According to r2SCAN meta-GGA, Ti substituting for W at the coincidence interface of tetragonal WSi2(110) with Ti-terminated TiN(111) (most stable site, solute coverage 1 atom per 0.71 nm², 4:9 coincidence cell, 0.2° rotation, TiN strained 1.2% and 0.4%) (remark: an idealized interface, with no sites tried inside the TiN) has a r_min(Ti–Ti) measured from the solute of 2.53 Å, a shortest Ti–Si interatomic distance involving the solute of 2.57 Å, a shortest Ti–W interatomic distance involving the solute of 3.24 Å, a QTAIM charge of the Ti solute of 1.04 e, a local magnetic moment of the Ti solute from Hirshfeld analysis of 0.22 μB and an atomic volume of the Ti solute (Voronoi) of 14.6 Å³.